First-principles data

Calculations on Fe2Sc4Si3Ge (Cm) with MACE-MPA-0 (machine-learned potential) yield a transverse elastic wave velocity in the polycrystal of 3.697 km/s and a Debye temperature (elastic) of 481.9 K.
Calculations on In substituting for Sn in SnGe3SeTe3 (Pm) (1 in 4) with r2SCAN yield an energy of substitution of -0.1 eV.
Calculations on gallium replacing indium in orthorhombic Pd2Au3In (Fddd) (25% Ga doping) with r2SCAN yield a unit-cell parameter a of 5.803 Å, a b-axis lattice constant of 8.024 Å, a lattice constant c of 17.30 Å, an average distance from the impurity site to the 12 nearest atoms of 2.839 Å and a relative change in volume per atom of -1.112 %.
With HSEsol, we obtain for a (100) slab of triclinic Li2TlMnBr6 (P-1) (15.6 Å thick layer) (remark: doubtful: the cells may differ in a second way, such as a distortion that only some of them made, so their differences needn't come from the stated change) a VBM depth below vacuum of 7.4 eV.